| compound | symmetry | theory | remark | result |
|---|---|---|---|---|
| TiSn2S4Se2 | P-3m1, trigonal | r2SCAN+rVV10 | - | m_h* (harmonic average over directions) 0.464 m0; modulus of rigidity (Hill average) 22.89 GPa; Young's modulus E in the Hill approximation 56.69 GPa; elastic constant C11 133.0 GPa; elastic constant C12 33.05 GPa |
| BeHgZn2S4 | R3m, rhombohedral | PBEsol | - | m_h* (harmonic average over directions) 0.449 m0; modulus of rigidity (Hill average) 30.26 GPa; Young's modulus E in the Hill approximation 79.98 GPa; elastic constant C11 111.5 GPa; elastic constant C12 49.34 GPa |
| scandium orthoniobate | C2/m, monoclinic | r2SCAN | - | m_h* (harmonic average over directions) 5.800 m0; modulus of rigidity (Hill average) 54.27 GPa; Young's modulus E in the Hill approximation 146.8 GPa; ν_VRH 0.353; speed of sound (longitudinal, polycrystalline) 7.667 km/s |
| LaAgOSe | P4/nmm, tetragonal | r2SCAN | - | m_h* (harmonic average over directions) 0.537 m0 |
| CsHS3 | P2_1, monoclinic | BEEF-vdW | doubtful | m_h* (harmonic average over directions) 3.478 m0 |
| PbZn3SSe3 | P3m1 | PBEsol | - | m_h* (harmonic average over directions) 0.422 m0 |
| HfSnPtS6 | P312, trigonal | vdW-DF-cx | doubtful | m_h* (harmonic average over directions) 1.102 m0 |
| LiMgAuSe2 | Pccm, orthorhombic | r2SCAN | - | m_h* (harmonic average over directions) 0.676 m0 |
| HfSn2S6 | R-3, rhombohedral | r2SCAN+rVV10 | - | m_h* (harmonic average over directions) 0.705 m0 |
| Cd3SbBr3 | Pm, monoclinic | PBEsol | - | m_h* (harmonic average over directions) 0.182 m0; modulus of rigidity (Hill average) 5.33 GPa; Young's modulus E in the Hill approximation 13.97 GPa; ν_VRH 0.312; speed of sound (longitudinal, polycrystalline) 2.081 km/s; polycrystalline transverse sound velocity 1.088 km/s |
| YAgO2 | C2/m, monoclinic | r2SCAN | doubtful | m_h* (harmonic average over directions) 0.852 m0 |
| CdGa4P4Se | R3m | PBEsol | - | m_h* (harmonic average over directions) 0.220 m0 |
| YInSe3 | P2_1/m, monoclinic | WC | - | m_h* (harmonic average over directions) 0.399 m0 |
| Ca2SCl2 | R-3m, rhombohedral | rev-vdW-DF2 | - | m_h* (harmonic average over directions) 0.973 m0; modulus of rigidity (Hill average) 13.76 GPa; Young's modulus E in the Hill approximation 34.62 GPa; elastic constant C11 68.18 GPa; elastic constant C12 17.01 GPa |
| Mg2AsH | R-3m, rhombohedral | SCAN | doubtful | m_h* (harmonic average over directions) 0.402 m0 |
| Fr2NaGaCl3F3 | Fmm2, orthorhombic | optB88-vdW | - | m_h* (harmonic average over directions) 1.266 m0 |